{"compound": "Zr₂Pt₂In(201) surface", "space_group": "P4/mbm", "method": "RPBE", "RPBE-calculated oxygen adsorption energy ΔE_O* [eV]": -1.54}
{"compound": "BaTa2O6", "space_group": "P-31m", "method": "r2SCAN", "magnetic moment per atom [μ_B/atom]": 0.0}
{"compound": "BiMgVO₅", "space_group": "P2₁/c", "method": "r2SCAN", "r2SCAN high-frequency relative permittivity": 4.13}
{"compound": "4H polytype of SiC containing 10^17.2 Al dopant atoms/cm³ after 1400 °C growth in a 10^−1 bar hydrogen ambient with anion share 1 followed by annealing at 1200 °C", "method": "VASP (PBEsol with hybrid band edges)", "remark": "hydrogen from H2 or its compound with the anion, whichever gives it the lower chemical potential; an upper limit", "decimal logarithm of the compensation charge density in cm⁻³": 12}
{"compound": "CaCuP(0001) surface", "space_group": "P6₃/mmc", "method": "r2SCAN+rVV10", "WF [eV]": 2.2}
{"compound": "HfO2: polar orthorhombic HfO2 with 1 C and 1 Zr added, and 1 Hf and 2 O removed, in charge state +2, structure f53c7b", "method": "Our DFT code (PBEsol)", "energy relative to the initial configuration [eV]": 0.24}
{"compound": "LuCu₂InO₄", "space_group": "P-3m1", "method": "r2SCAN", "magnetic moment per atom [μ_B/atom]": 0.0}
{"compound": "delafossite CuAlO₂", "space_group": "R-3m", "system": "gap: HSE06, wavelength: 589, thickness: 500", "method": "r2SCAN with independent particles and HSE06's gap, where absorption reaches 1 per μm", "remark": "by direct transitions alone, 0.49 eV above the indirect gap", "E(α = 1 μm⁻¹) [eV]": 3.98}